DFT results

At the DFT-r2SCAN level, CaPdAsO6 in P312 (remark: metallic, and in good metals electrons carry most of the heat) shows a K/G of 2.28, a longitudinal wave velocity of 6.27 km/s, a transverse elastic wave velocity vt of 3.30 km/s, a Debye sound velocity vD of 3.69 km/s, a Debye temp. of 478 K and an amorphous limit of the lattice thermal conductivity of 1.4 W/m-K.
According to DFT-r2SCAN, V5CrAl2 in I4/mmm (remark: metallic, and in good metals electrons carry most of the heat) has a K/G of 1.59, a longitudinal wave velocity of 7.20 km/s, a transverse elastic wave velocity vt of 4.21 km/s, a Debye sound velocity vD of 4.67 km/s, a Debye temp. of 582 K and an amorphous limit of the lattice thermal conductivity of 1.5 W/m-K.
At the DFT-r2SCAN level, V4AlC2S in P-6m2 (remark: metallic, and in good metals electrons carry most of the heat) shows a K/G of 1.41, a longitudinal wave velocity of 8.49 km/s, a transverse elastic wave velocity vt of 5.12 km/s, a Debye sound velocity vD of 5.66 km/s, a Debye temp. of 746 K and an amorphous limit of the lattice thermal conductivity of 2.0 W/m-K.
At the DFT-r2SCAN level, Ca2ZnSi3 in Fmmm (remark: metallic, and in good metals electrons carry most of the heat) shows a K/G of 1.37, a longitudinal wave velocity of 6.59 km/s, a transverse elastic wave velocity vt of 4.01 km/s, a Debye sound velocity vD of 4.43 km/s, a Debye temp. of 481 K and an amorphous limit of the lattice thermal conductivity of 1.1 W/m-K.
According to DFT-r2SCAN, VPd5Au2 in I4/mmm (remark: metallic, and in good metals electrons carry most of the heat) has a K/G of 3.08, a longitudinal wave velocity of 4.37 km/s, a transverse elastic wave velocity vt of 2.08 km/s, a Debye sound velocity vD of 2.34 km/s, a Debye temp. of 280 K and an amorphous limit of the lattice thermal conductivity of 0.77 W/m-K.
At the r2SCAN+rVV10 level, RbLiSe in P4/nmm shows a K/G of 1.79, a longitudinal wave velocity of 3.50 km/s, a transverse elastic wave velocity vt of 1.98 km/s, a Debye sound velocity vD of 2.20 km/s, a Debye temp. of 221 K and an amorphous limit of the lattice thermal conductivity of 0.47 W/m-K.
At the DFT-r2SCAN level, La3CoCu in P-1 (remark: metallic, and in good metals electrons carry most of the heat) shows a K/G of 3.72, a longitudinal wave velocity of 2.81 km/s, a transverse elastic wave velocity vt of 1.25 km/s, a Debye sound velocity vD of 1.41 km/s, a Debye temp. of 140 K and an amorphous limit of the lattice thermal conductivity of 0.33 W/m-K.
According to r2SCAN+rVV10, MgZnSe2 in P3m1 has a K/G of 2.76, a longitudinal wave velocity of 4.50 km/s, a transverse elastic wave velocity vt of 2.22 km/s, a Debye sound velocity vD of 2.50 km/s, a Debye temp. of 257 K and an amorphous limit of the lattice thermal conductivity of 0.59 W/m-K.